Crystal	Symmetry	System	Functional	Remark	Net moment [μB per atom]
Sc2MnCo2Sn	P-3m1	-	DFT (r2SCAN)	-	0.82
Ti3CrN4	Pm-3m	-	DFT (r2SCAN)	-	0.31
Gd3ZrO	P-4m2	uniaxial strain ε = -1.5% along [001]	hybrid DFT (HSE06)	-	0.00
Ni8Sn	I4/mmm	(001) in-plane biaxial strain of +3%	hybrid DFT (HSE06)	doubtful: the cell isn't fully relaxed	0.67
TiCu	Pmmm	on the lattice of TiIr	DFT (r2SCAN)	-	0.57
Co4N	Pm-3m	uniaxial strain ε = -2% along [111]	DFT (r2SCAN)	-	1.34
Li2ReBr4Cl2	P-1	-	DD-r2SCANH	not the ground state	0.33
SrMn2C2	I4/mmm	-	SCAN	-	0.82
MnRh2Al3	P4/mmm	+3% biaxial strain in the (110) plane, other dimensions held	DFT (r2SCAN)	-	0.48
ZrRuNiMg	F-43m	lattice fixed to that of ZrRuNiIn	hybrid DFT (HSE06)	-	0.01
Au7Co	Fm-3m	-	optB86b-vdW	not the ground state	0.22
AuFeI4	I-4	-	hybrid DFT (HSE06)	not the ground state	0.83
AgMn2GaTe4	I-42m	lattice fixed to that of AgZn2GaTe4	hybrid DFT (HSE06)	-	1.25
CoRh3O8	R-3m	-	DFT (r2SCAN)	-	0.17
Fr2Mn2BrCl5	Amm2	uniaxial strain ε = +0.8% along [100]	hybrid DFT (HSE06)	not the ground state	1.00
Cs2VI3F	Immm	uniaxial strain ε = +1% along [010]	DFT (PBEsol)	-	0.43